| compound | space group | case | experiment | functional | remark | result |
|---|---|---|---|---|---|---|
| ScCu3Se3 | R-3, no. 148 | -1.5% biaxial strain in the (0001) plane | - | DFT-r2SCAN | - | average volume per atom 18.1 Å³/atom |
| ScGaAl2O6 | R3, no. 146 | - | - | DFT-PBEsol | - | heat of formation -2.94 eV per atom |
| Li2SrNb2O7 | I4/mmm, no. 139 | - | - | DFT-PBEsol | - | heat of formation -2.79 eV per atom |
| Ba2AgSb | Fm-3m | +3.38% shear strain between [110] and [001] | - | revPBE+D3(BJ) | doubtful: the k-points may have missed a band edge, or a crossing of bands | calculated lowest direct bandgap 0.598 eV |
| In3GaAl4O12 | R3, no. 146 | - | - | DFT-PBEsol | - | calculated lowest direct bandgap 2.726 eV |
| HfTi2V3N6 | C2/m, no. 12 | -1% uniaxial strain along [001] | - | DFT (LDA) | - | N(E) within ~0.4 eV of E_F 0.568 states/eV per atom |
| SnSiO4 | Cmmm, no. 65 | - | - | DFT-PBEsol | - | CBM effective mass 0.27 mₑ |
| RuSi2 | Fm-3m, no. 225 | - | - | DFT-PBE | - | N(E) within ~0.2 eV of E_F 0.771 states/eV per atom |
| LaBiAl2O6 | I-42m, no. 121 | - | - | DFT-PBE | - | average volume per atom 11.1 Å³/atom |
| nickeline (NiAs) | P63/mmc | -1% biaxial strain in the (10-10) plane | - | DFT-PBEsol | without LO-TO splitting | highest phonon wavenumber at q = 0 (without LO–TO splitting) 312 cm-1 |
| CsCl-type RuZr | - | on the lattice of CuZr | - | DFT-PBEsol | - | N(E) within ~0.2 eV of E_F 0.296 states/eV per atom; Fermi velocity averaged over the Fermi surface 6.425 10⁵ m/s; G_Hill 86.80 GPa; VRH Young's modulus 228.2 GPa; single-crystal elastic constant C11 364.8 GPa; single-crystal elastic constant C12 125.3 GPa |
| 3C-carborundum | F-43m, no. 216 | -1% uniaxial strain along [001] | unstrained SiC (β, F-43m): density 3.17 g/cm³ (whiskers) | DFT-PBE | - | mass density 3.187 g/cm^3; avg. NN distance r_NN 1.893 Å; smallest first-neighbour distance of carbon 1.893 Å; distance from carbon to the furthest atom in its first coordination sphere 1.893 Å; mean transverse normal strain 0.255 % |
| Hf3TaFe8 | P3m1 | - | - | DFT-PBEsol | doubtful: it includes the strain energy of another functional's geometry | heat of formation -0.31 eV per atom |
| Ga6Al2P7As | P3m1, no. 156 | - | - | HSE06@PBE | - | calculated band gap E_g 2.01 eV |
| aluminium oxide | R3m, no. 160 | +1.5% biaxial strain in the (0001) plane | - | DFT-r2SCAN | - | strain energy 7.210 meV per atom; ⟨σ_∥⟩ (tension positive) 8.265 GPa |
| MnCoNi6 | P4/mmm | - | - | PET-OMat-S (machine-learned potential) | - | G_Hill 91.07 GPa; VRH Young's modulus 234.0 GPa; single-crystal elastic constant C11 253.0 GPa; single-crystal elastic constant C12 144.4 GPa; single-crystal elastic constant C13 145.5 GPa; single-crystal elastic constant C33 252.3 GPa |
| SnSi4Ge5 | I-4, no. 82 | -0.5% uniaxial strain along [001] | - | optB86b-vdW | doubtful | CBM effective mass 0.27 mₑ |
| Ti2AlN3 | C2/m, no. 12 | - | - | DFT-PBE | - | heat of formation -1.44 eV per atom |
| Cu2AuSn | F-43m | - | - | PET-OMat-S (machine-learned potential) | - | minimum optical phonon frequency ω_min at the Γ point (imaginary modes negative) 85.97 cm-1 |
| HYO2 | Pnma, no. 62 | - | - | DFT-PBEsol | - | CBM effective mass 0.48 mₑ |
| WSe3 | P4/mbm | +0.75% biaxial strain in the (001) plane | - | PBE+D3(BJ) | - | lattice constant a 11.89 Å; c 3.839 Å; mass density 5.146 g/cm^3; avg. NN distance r_NN 2.310 Å; smallest first-neighbour distance of selenium 2.267 Å; distance from selenium to the furthest atom in its first coordination sphere 2.437 Å |
| potassium tantalum oxide | R-3, no. 148 | - | KTaO3 (perovskite, Pm-3m): electron mass 0.8 m_e (density-of-states, Seebeck coefficient) | GLLB-SC | doubtful | CBM effective mass 7.05 mₑ |
| WMo7 | P2/m | +2.4% biaxial strain in the (100) plane, other dimensions held | - | DFT (LDA) | doubtful | strain energy 33.61 meV per atom |
| Sn2CS2 | I4/mmm | - | - | DFT (LDA) | - | average volume per atom 17.3 Å³/atom |